{"formula": "amorphous InGaZnO4 (cooled at 270 K/ps)", "case": "O atom (bonded to 1 In, 1 Ga and 2 Zn; 3.43 Å from the defect) at an O vacancy holding one H (charge +1; as H on metal; the missing O was bonded to 1 In and 3 Zn; nearest metals Zn at 1.9 Å, Zn at 1.9 Å, Zn at 2.3 Å, In at 2.4 Å and Ga at 3.6 Å)", "xc": "LAK on r2SCAN geometries", "remark": "such values missed their lab check; a learned potential made the glass", "nuclear quadrupole coupling constant C_Q of ¹⁷O [MHz]": -2.85}